First-principles data

According to ωB97X-D3(BJ), the reactant complex of the gas-phase ligand exchange SiH2(CH3)(N(CH3)2) + AlH3 → SiH3N(CH3)2 + AlH2(CH3) (singlet) has a Si-C distance (bond that the reaction breaks) of 1.85 Å, a Si-C Mayer bond order (bond that the reaction breaks) of 1.15, a Al-H distance (bond that the reaction breaks) of 1.61 Å, a Al-H Mayer bond order (bond that the reaction breaks) of 0.94, a Si-H distance (bond that the reaction forms) of 3.08 Å and a Si-H Mayer bond order (bond that the reaction forms) of 0.02.
At the B3LYP-D4/C-PCM level, the first intermediate in the aqueous cleavage of the Si-C bond of SiF3-CH2OH (a cluster model of a low-k film, as made or after a plasma) by F⁻ (3 further explicit waters, etchant at 1 mol/L, associative path; at this point: adduct) shows a Si-C distance (bond to the leaving group) of 1.887 Å.
According to ωB97X-D3(BJ), the gas-phase protolysis SiH2(CH3)2 + H2 → SiH3CH3 + CH4 has a Si-C distance (reacting bond in the first reactant) of 1.87 Å, a Si-C Mayer bond order (reacting bond in the first reactant) of 1.10, a Hirshfeld charge on the Si in the first reactant of 0.34 e, a H-H distance (reacting bond in the second reactant) of 0.76 Å and a H-H Mayer bond order (reacting bond in the second reactant) of 1.00.
According to B3LYP-D4/C-PCM, the fourth transition state in the aqueous cleavage of the Si-C bond of SiF3-C(SiH3)3 (a cluster model of SiC or SiCO) by F⁻ (3 further explicit waters, etchant at 1 mol/L, associative path; at this point: 3 H transfers) has a Si-C distance (bond to the leaving group) of 5.716 Å and a magnitude of the imaginary frequency of 490 cm-1.